First-principles data

At the ωB97X-D3(BJ) level, the gas-phase oxygen transfer Rh(acac)(cod) + N2O → RhO(acac)(cod) + N2 (acac: acetylacetonate, cod: 1,5-cyclooctadiene) shows a length of the newly formed Rh–O bond in the first product of 1.72 Å, a BO_Mayer(Rh–O) of the new bond in product 1 of 1.67 and a Hirshfeld charge of Rh in the first product of 0.45 e.
At the ωB97X-D3(BJ) level, RhCl3 + H2O2 → Rh(OOH)Cl2 + HCl (gas-phase protonolysis) (remark: a ground state's spin is unsure) shows a length of the newly formed Rh–O bond in the first product of 1.88 Å, a BO_Mayer(Rh–O) of the new bond in product 1 of 1.22 and a Hirshfeld charge of Rh in the first product of 0.47 e.
At the ωB97X-D3(BJ) level, the transition state of the gas-phase protolysis Rh(C2H4)2(acac) + PH3 → Rh(C2H4)2(PH2) + Hacac (singlet path; Hacac: acetylacetone (enol), acac: acetylacetonate) shows a bond-breaking Rh···O distance of 2.09 Å, a Mayer bond order (MBO) of the Rh–O bond being broken of 0.23, a bond-breaking H···P distance of 1.65 Å, a Mayer bond order (MBO) of the H–P bond being broken of 0.58, a bond-forming Rh···P distance of 2.29 Å and a Mayer bond order between the bond-forming Rh and P atoms of 0.79.